DFT results

With r2SCAN, we obtain for Zr10Ir3Pt3 in P-62m a volume per atom of 20 Å³/atom. With r2SCAN+U, we obtain for V2OF5 in P1 a hull distance of 0.0 meV per atom and a crystallographic density Dx of 3.51 g/cm3. With r2SCAN, we obtain for Rh2PtZn in I-4m2 a Rh 4d orbital occupancy per atom of 8.4, a normalized first moment of the occupied Rh 4d projected density of states about EF of -2.80 eV, a Pt 5d orbital occupancy per atom of 9.0, a normalized first moment of the occupied Pt 5d projected density of states about EF of -3.76 eV, a Zn 3d orbital occupancy per atom of 10 and a normalized first moment of the occupied Zn 3d projected density of states about EF of -7.31 eV. With r2SCAN+rVV10, we obtain for BaCu2InSe4 in I-42m an average Bader volume of Ba of 25.6 Å³, an average Bader volume of Cu of 17.2 Å³, an average Bader volume of In of 19.2 Å³ and an average Bader volume of Se of 30.0 Å³. Calculations on (C4H4N2)(C4H4O4) in P-1 with HSE06 yield a computed minimum vertical gap between the valence and conduction bands of 4.45 eV and a computed energy gap including spin-orbit interaction of 4.40 eV. Calculations on BaLaPuO6 in P-31c with r2SCAN yield an effective density of states for holes at T = 300 K of 4.1e+20 cm^-3, an energy offset ΔE to the next same-spin valence band of 0.05 eV and an energy distance to the opposite-spin VBM of 0.02 eV. With r2SCAN, we obtain for KAm(NH2)4 in C2/c a volume per atom of 12 Å³/atom. Calculations on ScHf3Sn2C2 in P3m1 with r2SCAN yield an electronic DOS at the Fermi energy of 0.33 per eV per atom.